First-principles data

r2SCAN predicts that GdCo2Ge2 (No. 139) (+4.5% shear strain between [001] and [100]) (remark: doubtful) has a DOS near E_F (about ±0.4 eV) of 0.503 states/eV per atom, an E_strained − E_unstrained of 3.087 meV/atom and a σ_shear of 4.352 GPa.
HSE06 gives Cu4CdSnS6 (No. 10) a DOS near E_F (about ±0.4 eV) of 0.243 states/eV per atom.
PBEsol gives Cu4PbSiS4Se2 (No. 8) (-2.4% biaxial strain in the (001) plane) a DOS near E_F (about ±0.4 eV) of 0.323 states/eV per atom, an E_strained − E_unstrained of 8.287 meV/atom and a mean biaxial stress (tension positive) of -2.807 GPa.
PBEsol predicts that La6PAs5 (No. 12) (+3% shear strain between [001] and [010]) has a DOS near E_F (about ±0.4 eV) of 0.180 states/eV per atom, an E_strained − E_unstrained of 3.517 meV/atom and a σ_shear of 1.325 GPa.
PBEsol predicts that Mg3CdHf4Co6 (No. 6) has a DOS near E_F (about ±0.4 eV) of 0.808 states/eV per atom.
r2SCAN predicts that ScTi3N4 (No. 194) has a DOS near E_F (about ±0.4 eV) of 0.364 states/eV per atom, a G_VRH of 184.6 GPa, an isotropic Young's modulus in the Voigt–Reuss–Hill (VRH) scheme of 451.4 GPa, an elastic constant C11 of 520.5 GPa, an elastic constant C12 of 142.0 GPa and an elastic constant C13 of 145.7 GPa.
HSE06 predicts that IrCoNi4Al6 (No. 107) has a DOS near E_F (about ±0.4 eV) of 0.310 states/eV per atom.
PBEsol gives BaSrCo2Rh4In8 (No. 10) a DOS near E_F (about ±0.4 eV) of 0.648 states/eV per atom, a G_VRH of 38.33 GPa, an isotropic Young's modulus in the Voigt–Reuss–Hill (VRH) scheme of 98.05 GPa, a VRH Poisson's ratio of 0.279, a longitudinal sound speed in the polycrystalline material of 3.889 km s⁻¹ and a transverse wave speed c_T in a polycrystalline solid of 2.153 km s⁻¹.
TASK predicts that 4Ha-tantalum diselenide (+4.5% biaxial strain in the (0001) plane) has a DOS near E_F (about ±0.4 eV) of 0.668 states/eV per atom.
rVV10 predicts that Zr3WSe8 (No. 166) has a DOS near E_F (about ±0.4 eV) of 0.458 states/eV per atom, a G_VRH of 16.36 GPa, an isotropic Young's modulus in the Voigt–Reuss–Hill (VRH) scheme of 42.73 GPa, an elastic constant C11 of 104.3 GPa, an elastic constant C12 of 22.50 GPa and an elastic constant C13 of 13.98 GPa.
HSE06 predicts that Pt7Ni5 (No. 25) (-2% biaxial strain in the (010) plane) has a DOS near E_F (about ±0.4 eV) of 0.354 states/eV per atom, a spin polarization ratio near the Fermi energy of -12.31 % and a maximum spin magnetic moment on a single atom of 1.316 Bohr magnetons.
PBEsol gives Zr2PtSiGe (No. 87) a DOS near E_F (about ±0.4 eV) of 0.465 states/eV per atom.
HSE06 predicts that Al2TaC2 (No. 44) has a DOS near E_F (about ±0.4 eV) of 0.306 states/eV per atom.
PBEsol predicts that TiV3Si2C6 (P3m1) (remark: doubtful: the average over energy may be far from the value at the Fermi level itself, and can even change the other way) has a DOS near E_F (about ±0.4 eV) of 0.424 states/eV per atom.
PBEsol predicts that AgMnTiS4 (No. 74) (+1.5% biaxial strain in the (001) plane) has a DOS near E_F (about ±0.4 eV) of 0.492 states/eV per atom, a maximum spin magnetic moment on a single atom of 3.044 Bohr magnetons, an E_strained − E_unstrained of 1.941 meV/atom and a mean biaxial stress (tension positive) of 1.132 GPa.
LDA gives MgZn2Se3 (P-3m1) a DOS near E_F (about ±0.4 eV) of 0.297 states/eV per atom.
PBEsol gives V5Re6Si (No. 65) (on the lattice of V5Mn6Si) a DOS near E_F (about ±0.4 eV) of 0.454 states/eV per atom.
BLYP predicts that IrNiCu9Al (P3m1) has a DOS near E_F (about ±0.4 eV) of 0.494 states/eV per atom.
PBEsol predicts that Cu2CrSiSe4 (No. 31) (+3.6% biaxial strain in the (100) plane, other dimensions held) has a DOS near E_F (about ±0.4 eV) of 0.425 states/eV per atom, a spin polarization ratio near the Fermi energy of 95.77 %, a maximum spin magnetic moment on a single atom of 3.397 Bohr magnetons, an E_strained − E_unstrained of 24.03 meV/atom and a mean biaxial stress (tension positive) of 4.833 GPa.
WC gives CsMnFeCl6 (No. 162) a DOS near E_F (about ±0.4 eV) of 0.564 states/eV per atom, a spin polarization ratio near the Fermi energy of -22.66 % and a maximum spin magnetic moment on a single atom of 4.250 Bohr magnetons.
PBEsol gives TaNbCo4 (P-6m2) a DOS near E_F (about ±0.4 eV) of 1.433 states/eV per atom, a spin polarization ratio near the Fermi energy of -5.02 %, a maximum spin magnetic moment on a single atom of 0.385 Bohr magnetons and an E − E(P63mc ordering) of -0.058 meV/atom.
HSE06 predicts that Ba2Mg4NiPt (Pm) has a DOS near E_F (about ±0.4 eV) of 0.476 states/eV per atom.
PBEsol+U predicts that La6YSe8 (No. 225) has a DOS near E_F (about ±0.4 eV) of 0.495 states/eV per atom.
LDA predicts that TaW2SiMo2 (I4/mmm) has a DOS near E_F (about ±0.4 eV) of 0.688 states/eV per atom.
PBEsol gives Hf4CO (I41md) a DOS near E_F (about ±0.4 eV) of 0.418 states/eV per atom.
HSE06 predicts that Bi2SbSe4 (No. 74) (on the lattice of Bi2SbTe4) has a DOS near E_F (about ±0.4 eV) of 0.381 states/eV per atom.
LDA predicts that Hf4FeZn3 (No. 123) (no spin) has a DOS near E_F (about ±0.4 eV) of 0.619 states/eV per atom.
r2SCAN gives IrS2 (Pa-3) a DOS near E_F (about ±0.4 eV) of 0.654 states/eV per atom, a G_VRH of 101.5 GPa, an isotropic Young's modulus in the Voigt–Reuss–Hill (VRH) scheme of 256.5 GPa, an elastic constant C11 of 323.8 GPa, an elastic constant C12 of 109.4 GPa and an elastic constant C44 of 97.83 GPa.
PBEsol gives Cd3N2 (cadmium nitride) (No. 12) a DOS near E_F (about ±0.4 eV) of 0.090 states/eV per atom.
SCAN+rVV10 predicts that Fe4Pd4Pt5 (No. 87) has a DOS near E_F (about ±0.4 eV) of 0.654 states/eV per atom, a spin polarization ratio near the Fermi energy of -41.85 % and a maximum spin magnetic moment on a single atom of 3.397 Bohr magnetons.
TASK predicts that C10H10AgN2S8 (No. 2) has a DOS near E_F (about ±0.4 eV) of 0.162 states/eV per atom.
LDA predicts that TaPt3Se8 (No. 12) has a DOS near E_F (about ±0.4 eV) of 0.318 states/eV per atom.